First-principles data

1. CuSe (space group P4/nmm), ultrathin sheet, thickness of 3 layers: PBE+D3 density of states N(E) averaged over approximately EF ± 0.2 eV 0.694 states/eV per atom
2. akimotoite (MgSiO3), (0001) face, 4.6 Å slab: HSE06@PBE electron affinity χ 1.1 eV
3. ordered GaP0.5As0.5 (space group Pmn21): DFT-PBEsol atomic volume 21 Å^3/atom
4. CoFe2Mn(010) surface (space group Imm2), 4.0 Å slab: DFT (r2SCAN) largest on-site spin moment 3.689 μB
5. α-PbF2(010) surface, 7.7 Å slab: HSE06@PBE calculated band-gap energy 5.7 eV [measured: bulk PbF2 (cubic, Fm-3m): band gap 5.0 eV]
6. Al2Ga2SiO8 (space group C2/m): DFT-PBEsol a 12.14 angstrom, b 2.915 angstrom, unit cell dimension c 9.182 angstrom
7. SnC (space group Fm-3m), (001) surface, 7.1 Å film: DFT-PBEsol calculated band-gap energy 0.0 eV
8. TiLa2MgO6 (space group P21/c): DFT-PBE (remark: doubtful: it includes the strain energy of another functional's geometry) enthalpy of formation -3.2 eV/atom